Within PBEsol, FeIr2 intermetallic [No. 12] (120° spin-spiral state) is found to have a computed electronic band gap of 0.00 eV.

Within SG4, BaAg2 intermetallic [No. 191] is found to have a formation energy per atom of -0.19 eV per atom.